SevenNet-l3i5 (machine-learned potential) gives MgMnAu2 (space group No. 225) a polycrystalline shear modulus in the Voigt-Reuss-Hill approximation of 17.44 GPa, an aggregate Young's modulus Y (VRH) of 49.62 GPa, a single-crystal elastic constant C11 of 117.5 GPa, a single-crystal elastic constant C12 of 101.1 GPa, a single-crystal elastic constant C44 of 28.76 GPa and a Poisson's ratio (Voigt–Reuss–Hill average) of 0.422.
SevenNet-l3i5 (machine-learned potential) predicts that Sc4AlSeS2 (space group No. 10) has a polycrystalline shear modulus in the Voigt-Reuss-Hill approximation of 35.43 GPa, an aggregate Young's modulus Y (VRH) of 92.77 GPa, a Poisson's ratio (Voigt–Reuss–Hill average) of 0.309, an aggregate compressional wave velocity V_P of 5.896 km s⁻¹, a v_t (polycrystal) of 3.100 km s⁻¹ and a Debye temperature (elastic) of 382.1 K.
rVV10 gives C5H10N10S2 (space group No. 2) a polycrystalline shear modulus in the Voigt-Reuss-Hill approximation of 3.77 GPa, an aggregate Young's modulus Y (VRH) of 10.01 GPa and a Poisson's ratio (Voigt–Reuss–Hill average) of 0.328.
PET-OMat-S (machine-learned potential) gives CaMn2Sn2 (space group No. 139) (remark: not the ground state; doubtful: it relaxed to a cell whose proportions differ from the given one's by over 8%) a polycrystalline shear modulus in the Voigt-Reuss-Hill approximation of 19.62 GPa, an aggregate Young's modulus Y (VRH) of 50.28 GPa, a Poisson's ratio (Voigt–Reuss–Hill average) of 0.281, an aggregate compressional wave velocity V_P of 3.419 km s⁻¹, a v_t (polycrystal) of 1.886 km s⁻¹ and a Debye temperature (elastic) of 219.0 K.